orthorhombic Al1 As2 Ga2 Sb1 [#44] | r2SCAN | longest Sb–X distance (X = first-shell neighbor): 2.625 Å
orthorhombic N5 Nb1 Ti2 Zr2 [#71] | MACE-MPA-0 (machine-learned potential) | V/N: 11.0 Å³ per atom
orthorhombic N2 V1 W1 [#51] | optB88-vdW (remark: doubtful: it includes the strain energy of another functional's geometry) | E_form: -1.03 eV/atom
rock-salt SnTe | AM05 | incompressibility: 46 GPa [measured: bulk modulus 42 GPa (NaCl type, mean cation polyhedral modulus, equals crystal's by symmetry)]
orthorhombic N6 Nb2 Ti3 V1 [#38] | rev-vdW-DF2 | V/N: 9.7 Å³ per atom
Cl6 Mn1 Ni2, 2D slab | HSE06 | magnetization M: 1.00 μB per atom
Ru5Rh [P-3m1], -1.2% biaxial strain in the (0001) plane | AM05 | theoretical band gap: 0.00 eV
orthorhombic Fe2 Mn1 Ni8 Pt1 [#47] | MACE-MPA-0 (machine-learned potential) (remark: without LO-TO splitting) | ω_max(Γ): 260 cm⁻¹